Calculated properties

| compound | system | functional | remark | thermodynamic threshold energy at 0 K [eV] |
|---|---|---|---|---|
| gas-phase dissociative ionization e⁻ + Sb(vinyl)2 → Sb(vinyl) + C2H3⁺ + 2 e⁻ | - | CCSD(T)//ωB97X-D3(BJ) | not checked against measurements | 11.28 |
| the gas-phase ion-pair formation e⁻ + TaF4(OtBu) → TaF3(OtBu)⁺ + F⁻ + e⁻ | - | B2GP-PLYP-D3(BJ)//ωB97X-D3(BJ) | not checked against measurements | 8.98 |
| gas-phase ion-pair formation e⁻ + iBu → C3H6⁺ + CH3⁻ + e⁻ | parent molecule: isobutyl radical | r2SCAN-D4//ωB97X-D3(BJ) | not checked against measurements | 10.38 |
| dipolar dissociation (DD) channel e⁻ + RuF(CO)₂ → F⁻ + [Ru(CO)₂]⁺ + e⁻ (gas phase) | - | CCSD(T)//ωB97X-D3(BJ) | not checked against measurements | 9.00 |